Hf2Zr2Si3Ge (Pm, monoclinic), +1.2% biaxial strain parallel to (001) by PBEsol → electronic density of states near the Fermi level (within about 0.2 eV) 0.267 states/eV per atom, E(ε) − E(0) 4.001 meV/atom, average in-plane stress (σxx + σyy)/2 (tensile > 0) 3.127 GPa